{"compound": "gas-phase ligand exchange Rh(Me-amd)(CO)2 + SiH2Cl2 → RhCl(CO)2 + SiH2ClN(C(CH3)(NCH3))(CH3)", "system": "Me-amd: N,N'-dimethylacetamidinate", "method": "ωB97M-V//ωB97X-D3(BJ)", "remark": "not checked against measurements", "reaction enthalpy at 298 K [kJ/mol]": 58.5, "Gibbs energy of reaction at 100 °C and 1 bar [kJ/mol]": 51.0, "Gibbs energy of reaction at 200 °C and 1 bar [kJ/mol]": 48.8, "Gibbs energy of reaction at 300 °C and 1 bar [kJ/mol]": 46.6, "Gibbs energy of reaction at 400 °C and 1 bar [kJ/mol]": 44.3}
{"compound": "abstraction RuCl2(CO)3(g) + CH3(g) → RuCl(CO)3(g) + CH3Cl(g)", "method": "CCSD(T)//ωB97X-D3(BJ)", "remark": "the same calculation in ωB97M-V missed its lab check on transition metals' reaction enthalpies", "reaction enthalpy at 298 K [kJ/mol]": -52.3}